{"formula": "amorphous HfO2 with 6.7 OH per nm²", "case": "reaction Hthd → thd* + H* (by O-H scission; Hthd = 2,2,6,6-tetramethyl-3,5-heptanedione (enol)), 2.39 nm² cell, gas at 10 Pa", "xc": "transition-state theory on optB88-vdW//r²SCAN+rVV10", "remark": "r2SCAN+rVV10 missed its lab check on sticking probabilities; a lower path may exist; an unconfirmed saddle; one patch of a glass that a learned potential made; other bonds change too; with estimated vibrations", "log10 of the rate constant of the reaction from the adsorbed state in s⁻¹ (250 °C)": 12.8}
{"formula": "amorphous Al2O3 with 7.2 OH per 100 Å² of surface", "case": "reaction WF6 → WF5* + F* at a full inhibitor layer of acetic acid (bound by AcOH + OH* → C2H3O2* + H2O; 5.4 per nm²), less one molecule per cell,, 1.11 nm² periodic slab, gas held at 10 Pa", "xc": "transition-state theory on optB88-vdW//r²SCAN+rVV10", "remark": "not checked against measurements; a higher saddle may lie on the way; a surface atom is drawn up, over an unknown barrier; from a constrained structure, not a true saddle; one patch of a glass that a learned potential made; the reference layer relaxed to a lower form; the slab has a lower form; the top may be a constrained point on the way into the layer; with estimated vibrations", "log10 of the rate constant of the reaction from the adsorbed state in s⁻¹ (400 °C)": -8.9}
{"formula": "amorphous SiO2 with 4.1 OH per 100 Å² of surface", "case": "reaction O-H* + RuO4 → O-RuO3(OH)* at a full inhibitor layer of trimethoxy(phenyl)silane (bound by SiPh(OMe)3 + H* → SiC8H11O2* + CH4O; 2.1 per nm²), less one molecule per cell,, 1.45 nm² periodic slab, gas held at 10 Pa", "xc": "transition-state theory on optB88-vdW//r²SCAN+rVV10", "remark": "not checked against measurements; a lower path may exist; one patch of a glass that a learned potential made; the reference layer relaxed to a lower form; the slab has a lower form; with estimated vibrations", "log10 of the rate constant of the reaction from the adsorbed state in s⁻¹ (250 °C)": -1.8}
{"formula": "pristine Ru(0001)", "case": "reaction HfI4 → HfI4* (between the inhibitors) at a full inhibitor layer of butanal (bound by butanal → C4H7O* + ½ H2; 3.8 per nm²), 1.57 nm² periodic slab, gas held at 10 Pa", "xc": "transition-state theory on optB88-vdW//r²SCAN+rVV10", "remark": "not checked against measurements; from a constrained structure, not a true saddle; the inhibitors move aside, over an unknown barrier; the top may be a constrained point on the way into the layer; with estimated vibrations", "log10 of the rate constant of the reaction from the adsorbed state in s⁻¹ (250 °C)": 9.8}
{"formula": "amorphous WO3 with 4.1 OH per nm² (a model of tungsten's native oxide)", "case": "reaction BuSH → SBu* + H* (by S-H scission; BuSH = butanethiol), 1.46 nm² cell, gas at 10 Pa", "xc": "transition-state theory on ωB97M-V//r²SCAN+rVV10", "remark": "r2SCAN+rVV10 missed its lab check on sticking probabilities; one patch of a glass that a learned potential made; with estimated vibrations", "log10 of the rate constant of the reaction from the adsorbed state in s⁻¹ (250 °C)": -0.2}
{"formula": "NH2/NH-terminated amorphous Si3N4 (4.3 NH2/nm², 4.3 NH/nm²)", "case": "reaction N-H* + Mo(MeCp)(CO)2(NO) → N-Mo(CO)2(NO)* + MeCpH (Mo(MeCp)(CO)2(NO) = dicarbonyl(methylcyclopentadienyl)(nitrosyl)molybdenum) at a full inhibitor layer of acetic acid (bound by AcOH + NH2* → C2H3O2* + NH3; 4.3 per nm²), less one molecule per cell,, 1.16 nm² periodic slab, gas held at 10 Pa", "xc": "transition-state theory on ωB97M-V//r²SCAN+rVV10", "remark": "not checked against measurements; its edge-sharing tetrahedra may be unusually reactive; one patch of a glass that a learned potential made; the slab has a lower form; with estimated vibrations", "log10 of the rate constant of the reaction from the adsorbed state in s⁻¹ (250 °C)": -13.0}
{"formula": "hydroxylated monoclinic ZrO2(-111), with 4.5 bridging OH per nm²", "case": "reaction O-[C4H12NSi]* + MoO2Cl2 → O-MoOCl2(O[C4H12NSi])* at a full inhibitor layer of bis(dimethylamino)dimethylsilane (bound by SiMe2(NMe2)2 + H* → SiC4H12N* + C2H7N; 2.3 per nm²), 1.33 nm² cell, gas at 10 Pa", "xc": "transition-state theory on optB88-vdW//r²SCAN+rVV10", "remark": "not checked against measurements; from a constrained structure, not a true saddle; the reference layer relaxed to a lower form; the top may be a constrained point on the way into the layer; with estimated vibrations", "log10 of the rate constant of the reaction from the adsorbed state in s⁻¹ (400 °C)": -2.9}
{"formula": "amorphous Ta2O5 with 4.7 OH per nm²", "case": "reaction O-H* + HfCl4 → O-HfCl3* + HCl at a full inhibitor layer of (dimethylamino)trimethylsilane (bound by SiMe3(NMe2) + H* → SiC3H9* + C2H7N; 3.9 per nm²), 1.27 nm² cell, gas at 10 Pa", "xc": "transition-state theory on optB88-vdW//r²SCAN+rVV10", "remark": "not checked against measurements; a higher saddle may lie on the way; an unconfirmed saddle; one patch of a glass that a learned potential made; the slab has a lower form; with estimated vibrations", "log10 of the rate constant of the reaction from the adsorbed state in s⁻¹ (250 °C)": -16.8}
{"formula": "pristine W(110)", "case": "reaction [C2H3O2]* + HfCp(OMe)3 → OMe* + [C2H3O2]Hf(C5H5)(OMe)2* (HfCp(OMe)3 = (cyclopentadienyl)trimethoxohafnium) at a full inhibitor layer of acetic acid (bound by AcOH → C2H3O2* + ½ H2; 7.4 per nm²), 1.48 nm² periodic slab, gas held at 10 Pa", "xc": "transition-state theory on optB88-vdW//r²SCAN+rVV10", "remark": "not checked against measurements; from a constrained structure, not a true saddle; with estimated vibrations", "log10 of the rate constant of the reaction from the adsorbed state in s⁻¹ (250 °C)": -42.7}
{"formula": "clean TiN(100)", "case": "reaction [C5H4N]* + Ru(tmm)(CO)3 → [C5H4N]Ru(tmm)(CO)2* + CO (Ru(tmm)(CO)3 = tricarbonyl(trimethylenemethane)ruthenium) at a full inhibitor layer of pyridine (bound by pyridine → C5H4N* + ½ H2; 4.5 per nm²), 1.78 nm² periodic slab, gas held at 10 Pa", "xc": "transition-state theory on rev-vdW-DF2//r²SCAN+rVV10", "remark": "not checked against measurements; from a constrained structure, not a true saddle; its electronic state is in doubt; with estimated vibrations", "log10 of the rate constant of the reaction from the adsorbed state in s⁻¹ (250 °C)": -53.9}
{"formula": "pristine Mo(110)", "case": "reaction [C5H7O2]* + Ru(tmm)(CO)3 → [C5H7O2]Ru(tmm)(CO)2* + CO (Ru(tmm)(CO)3 = tricarbonyl(trimethylenemethane)ruthenium) at a full inhibitor layer of acetylacetone (enol) (bound by Hacac → C5H7O2* + ½ H2; 3.3 per nm²), 1.54 nm² periodic slab, gas held at 10 Pa", "xc": "transition-state theory on optB88-vdW//r²SCAN+rVV10", "remark": "not checked against measurements; a higher saddle may lie on the way; an unconfirmed saddle; with estimated vibrations", "log10 of the rate constant of the reaction from the adsorbed state in s⁻¹ (250 °C)": -15.0}
{"formula": "amorphous TiO2 with 4.1 OH per 100 Å² of surface", "case": "reaction O-[C6H11]* + Hf(NMe2)4 → O-Hf(NMe2)3* + [C6H11]NMe2 (Hf(NMe2)4 = tetrakis(dimethylamido)hafnium) at a full inhibitor layer of 3-hexyne (bound by hexyne + H* → C6H11*; 2.7 per nm²), less one molecule per cell,, 1.46 nm² periodic slab, gas held at 10 Pa", "xc": "transition-state theory on optB88-vdW//r²SCAN+rVV10", "remark": "not checked against measurements; one patch of a glass that a learned potential made; with estimated vibrations", "log10 of the rate constant of the reaction from the adsorbed state in s⁻¹ (250 °C)": 4.0}